Calculated properties

cubic WPd7 (Fm-3m); r2SCAN meta-GGA; magnetic moment per atom 0.00 μB/atom
(110)-oriented tetragonal Co4Rh surface (I4/m); r2SCAN meta-GGA; surface formation energy 2.60 J m-2
monoclinic Zn2GeSiN4 (P2_1); HSE06 hybrid DFT; atomic volume 10.8 Å³ per atom
tetragonal Ba3TiS5 (I4/mcm); r2SCAN meta-GGA; theoretical bandgap energy 1.73 eV
monoclinic Ag4HgGe2S7 (Cc); r2SCAN+rVV10; compression modulus 54 GPa
orthorhombic Hg3Zn2Se4S (Imm2); r2SCAN meta-GGA; ε_∞ (r2SCAN) 9.81
(01-12)-oriented rhombohedral Mg18Zn8WO27 surface (R-3m); r2SCAN meta-GGA; workfunction 2.32 eV
Ba4Nb25O40 (P2/m); r2SCAN meta-GGA; magnetic moment per atom 0.00 μB/atom
(110)-oriented tetragonal YCu9Sn2 surface (P4/mbm); r2SCAN meta-GGA (remark: on the Cu2Sn side of (110), with the saddle 0.38 eV below the gas); energy barrier for dissociating gaseous CO2 on the surface (r²SCAN) 0.00 eV
(103)-oriented tetragonal tantalum phosphide surface (I4_1md); r2SCAN meta-GGA; surface formation energy 2.51 J m-2
tetragonal MgHg2ZnTe4 (I-42m); HSE06 hybrid DFT; theoretical bandgap energy 1.21 eV
monoclinic vanadyl arsenate (P2_1/c); HSE06 hybrid DFT; theoretical min. direct gap 4.00 eV; theoretical band gap in the presence of spin-orbit coupling 3.99 eV
triclinic Mn7Sb10O18Cl8 (P-1); r2SCAN+U+rVV10; atomic volume 18.2 Å³ per atom
(131)-oriented orthorhombic LaAgAl2 surface (Cmcm); r2SCAN meta-GGA; workfunction 3.73 eV
(001)-oriented tetragonal TiTa2Nb2 surface (I4/mmm); r2SCAN meta-GGA (remark: on the Ti side of (001), N next to Ti, H to Nb and Ti); E_ads(dissociated NH3, adjacent fragments, r2SCAN) -2.34 eV
(221)-oriented orthorhombic Sr3SnH2 surface (Cmcm); r2SCAN meta-GGA; IP 2.83 eV